Calculated properties

Within r²SCAN, tetragonal CuCm2O4 (I4/mmm, no. 139) is found to have a net magnetic moment of 0.00 μB per formula unit. Cm(CN2)F (Cmcm) was studied in r²SCAN, where its net magnetic moment equals 0.00 μB per formula unit. trigonal Cm2GeCl2 (P-3m1, no. 164) was studied in r²SCAN+rVV10, where its net magnetic moment equals 0.00 μB per formula unit. Within r²SCAN, rhombohedral CmSb5O12 (R-3m, no. 166) is found to have a net magnetic moment of 7 μB per formula unit and a magnetisation μ_0M of 0.33 T.